First-principles data

1. alpha-Al2O3 [R-3c], C on O's site next to interstitial H, net spin 1 μB at charge 0 and 0 μB at charge -1: DD-r2SCAN (remark: such values missed their lab check) E_rel (q = 0, from the q = -1 geometry) 1.59 eV, electron–phonon coupling strength (Huang–Rhys factor) in charge state 0, from the geometry of charge state -1 20, effective phonon energy at charge 0, 0/-1 configuration coordinate 72 meV, E_rel (q = -1, from the q = 0 geometry) 1.75 eV, electron–phonon coupling strength (Huang–Rhys factor) in charge state -1, from the geometry of charge state 0 22, effective phonon energy at charge -1, 0/-1 configuration coordinate 75 meV
2. α-cristobalite SiO2(101) with 4.9 single silanols per nm², etch step (*O)3SiF + H2O(g) → (*O)2SiF(OH) + *OH (H2O breaking the Si-O back bond; biaxially strained by +2%), 1.70 nm² cell: r2SCAN+rVV10 (remark: charges from the smooth valence density) q_Bader(TS) summed over the atoms from the gas -0.04 e, combined Bader charge of the atoms originally in the gas phase, with the products still adsorbed -0.08 e